Calculated properties

HfPdGe (space group P31m), antimony-on-germanium substitution (Sb_{Ge}) (next to 6 Hf and 3 Pd), 1 out of 9
functional: HSE06
substitution energy E_sub: 0.7 eV

YRh₂B₂C (space group I4/mmm), (100)-oriented surface, 9.4 Å thick film
functional: HSE06
work function φ: 4.2 eV

Au₂Sn (space group I4/mmm)
functional: PBEsol
cell volume per atom: 19 Å^3/atom

Mn₂IrAl (space group F4̄3m), (110)-oriented surface, 4.1 Å thick film
functional: PBEsol+SOC
work function φ: 4.2 eV